Computed values

According to r2SCAN+rVV10, Ta-site-substituted KTaO3 in the perovskite structure (6 Nb per 8 f.u.) (one quasi-random cell, stress-free, space group Cm) (remark: not checked against measurements; one mode may be slightly unstable) has a mean bond length of K of 2.824 Å, a shortest bond of K of 2.760 Å, an effective coordination number of K of 11.9, a largest displacement of K from its ideal site of 0.08 Å, a mean bond length of Nb of 1.972 Å and a shortest bond of Nb of 1.891 Å.